Simulation summary

1. Ca2PbBr6, S on the Br site (S_Br) (next to 1 Ca and 2 Pb) in a sheet, sublattice concentration 1/18: PBEsol energy of substitution 2.5 eV